Calculated properties

## CsNiRhCl6 in P-31m, under +4.5% shear between [11-20] and [1-100]
B1WC results
largest spin moment on one atom: 1.437 μB

## Ga2AlSbSe3 in Cm
hybrid DFT (HSE06) results
volume: 27.3 Å³/atom

## CuCdGe2As4 in I-4
MACE-MPA-0 (machine-learned potential) results
lowest optical phonon at the zone centre (negative if imaginary): 50.30 cm⁻¹

## CsIBr6 in R-3
hybrid DFT (HSE06) results
volume: 40.0 Å³/atom

## IrNiSi4 in R-3m, +0.8% uniaxial strain along [0001]
DFT (LDA) results
volume: 14.0 Å³/atom

## CaScAl6 in P4/mmm
DFT (r2SCAN) results
lattice constant a: 4.183 Å
lattice constant c: 8.342 Å
density: 2.809 g/cm³
mean distance to the nearest neighbour: 2.920 Å
shortest distance from Sc to its first shell of neighbours: 2.907 Å
longest distance from Sc to its first shell of neighbours: 2.958 Å

## Au4Ag4Ge in I4/mmm
MACE-MPA-0 (machine-learned potential) results
volume: 18.0 Å³/atom

## Lu3PdNi2 in P4/mmm, -1% equibiaxial strain in (100)
DFT (r2SCAN) results
lattice constant c: 9.958 Å
density: 11.42 g/cm³
mean distance to the nearest neighbour: 2.851 Å
shortest distance from Lu to its first shell of neighbours: 2.834 Å
longest distance from Lu to its first shell of neighbours: 3.506 Å
strain normal to the (100) plane: 1.006 %

## Ba6Zn2HgIn3 in Immm
PET-OMat-S (machine-learned potential) results
volume: 37.8 Å³/atom

## HfOI2 in R3m, under an applied pressure of 1.5 GPa
vdW-DF-cx results
volume: 22.8 Å³/atom

## Pb3HgS4 in P4/mmm
hybrid DFT (HSE06) results
remark: doubtful: it includes the strain energy of another functional's geometry
energy of formation: -0.39 eV/atom

## GaBN2 in P-6m2
PET-MAD-S 1.6+D3(BJ) (machine-learned potential) results
remark: without LO-TO splitting
top optical phonon: 1079 cm-1

## C4H7BrINS2 in Cc, at 3 GPa
r2SCAN+D3(BJ) results
longest distance from H to its first shell of neighbours: 1.095 Å
change in volume: -13.43 %

## Ba3IrO6 in C2/m, +1.2% biaxial strain in the (010) plane
hybrid DFT (HSE06) results
mean in-plane stress, positive in tension: 1.685 GPa

## ZrGa2F8 in C2/m
DFT (r2SCAN) results
volume: 14.0 Å³/atom

## CsNaPdSi2 in P-6m2
DFT (LDA) results
shear modulus (Hill average): 9.31 GPa
Young's modulus (Hill average): 24.92 GPa
Poisson's ratio (Hill average): 0.339